When Ca2AuCu4As3 in P-4m2 is calculated with r2SCAN, the lattice constant a is 4.146 Å, the lattice parameter c is 10.32 Å, the calculated density is 7.079 g/cm3, the nearest-neighbor distance averaged over all atoms is 2.563 Å, the shortest Cu nearest-neighbour distance is 2.326 Å and the maximum first-shell bond length around copper is 2.531 Å. When tetragonal YSc₂InC in P4/mmm is calculated with r2SCAN, the volume per atom is 20.5 Å^3/atom. We ran evGW0@r2SCAN on monoclinic In₃Ga₄AlN₈ in Pm and found that its theoretical Eg is 1.77 eV. When trigonal BeSe in P3̄m1 is calculated with HSE06, the theoretical Eg is 3.78 eV. When BeSe (F-43m) is measured, the band gap is 4.0 eV. When rhombohedral InB₆As₇ in R3 is calculated with SCAN, the volume per atom is 15.2 Å^3/atom. When rhombohedral C₄Cl₃CoO₄Si in R3 is calculated with r2SCAN+rVV10, the CBM effective mass is 6.61 m_0. We ran PBEsol on AlGa4NSb4 in R3m and found that its volume per atom is 24.8 Å^3/atom. We ran DD-r2SCANH on triclinic C₁₀H₁₂N₂O₄ in P1̄ and found that its theoretical smallest valence-to-conduction band gap at the same k-point is 6.850 eV. When monoclinic Ge₂Sn₂S₃Te in Cm is calculated with HSE03, the theoretical smallest valence-to-conduction band gap at the same k-point is 0.355 eV. When LaBiO3 in C2/m is calculated with MACE-MPA-0 (machine-learned potential), the lowest zone-center optical phonon frequency (negative if imaginary) is -103.0 cm-1. When Ti2PSb in P63/mmc (+2% uniaxial strain along [11-20]) is calculated with optB88-vdW, the volume per atom is 18.6 Å^3/atom. We ran PBEsol+DMFT on orthorhombic CoPdNi in Imm2 ((001) biaxial strain, ε = -1.6%) and found that its largest screened d-shell local moment in the paramagnetic phase is 1.511 Bohr magnetons, its largest instantaneous d-shell magnetic moment is 1.842 Bohr magnetons and its QP mass enhancement is 3.610. When trigonal Zr₃NbAl₂C₂ in P3̄m1 (P3̄m1 ordering, 17% unlike pairs) is calculated with MACE-MPA-0 (machine-learned potential), the B0 is 137 GPa. We ran LDA on triclinic C₁₀H₁₁NTe in P1̄ and found that its theoretical Eg is 2.70 eV. When langasite-type Ba₃Fe₃Si₂TaO₁₄ (moments aligned in the same direction) is calculated with r2SCAN, the magnetic moment is 0.65 μB/atom. When LiTaPt2 in P4/mmm is calculated with LDA, the volume per atom is 13.9 Å^3/atom.